Within HSE06@PBE, a film, in (110) orientation, of gallium antimonide (GaSb) (about 9 Å thick, with As for the outermost Sb) is found to have a calculated smallest direct gap of 1.060 eV.
Within MACE-MPA-0 (machine-learned potential), a (110) slab of ordered Zr₀.₅Ti₀.₅Si₂ (F222) (8.5 Å film) is found to have a surface energy of 2.0 J/m2.
Sn₃Pb₃Ca₂ (P4̄m2) was studied in PET-OMat-S (machine-learned potential), where its volume equals 29 Å³/atom.
The (010) surface of SnGe (P21/m) (8.8 Å film, hydrogen-capped) was studied in r²SCAN, where its ionization energy equals 4.7 eV.
Within GGA-PBEsol, neutral interstitial hydrogen (Hᵢ) in cubic aluminum phosphide (54-atom cell, P-rich) (remark: doubtful) is found to have a defect formation energy of 1.7 eV.
Within GGA-PBEsol, a cadmium substitutional on indium (Cd_In) in ordered In₀.₅Ga₀.₅P₀.₅Sb₀.₅ (P3m1) (1 in 9) is found to have a density of states within about 0.4 eV of the Fermi level of 0.188 states/eV per atom.
Within HSE, a (110) slab of ordered Sc₀.₅Al₀.₅N (P4/mmm) (12.9 Å film) is found to have an ionization energy of 4.3 eV.
A two-dimensional structure of ordered SnS₀.₅Se₁.₅ was studied in HSE (remark: doubtful), where its ionization energy equals 6.5 eV.
Within r²SCAN, the (001) surface of ZrGeO4 (I41/a) (5.3 Å film) is found to have a mean distance to the nearest neighbour of 1.832 Å, a distance between the film's outermost nuclei of 4.379 Å and a shortest distance between two atoms of 1.781 Å.
Within GGA-PBE, a two-dimensional structure of GaIn₂Al₃Se₆ (remark: doubtful) is found to have an ionization energy of 5.8 eV.
Within r²SCAN, ZrGe2 (P21/m) is found to have a density of states within about 0.4 eV of the Fermi level of 0.246 states/eV per atom.
A neutral gallium vacancy (V_Ga) in ordered In₀.₇₅Ga₀.₂₅Se₀.₅S₀.₅ (R3m) (under +2.4% of biaxial strain in the (0001) plane (on the ordered crystal's own axes), 32-atom cell) was studied in rev-vdW-DF2, where its mean outward shift of the defect site's first shell of neighbours equals 0.303 Å and its largest shift of a host atom equals 1.229 Å.